Task: estimate the DFT-r2SCAN result for an O atom (bonded to 2 In, 1 Ga and 1 Zn; 2.91 Å from the defect) at an O vacancy (charge 0; the missing O was bonded to 2 In and 1 Zn; nearest metals In at 1.7 Å, In at 2.0 Å, Zn at 2.6 Å, Ga at 3.4 Å and Ga at 3.7 Å) in amorphous InGaZnO4 (remark: not checked against measurements; a learned potential made the glass; with the core hole its sign may differ).
Answer: ΔE$_B$(O 1s, initial state) with respect to the pristine-film O average 0.44 eV and O 1s BE shift (initial state only, same atom, defective minus pristine) 0.28 eV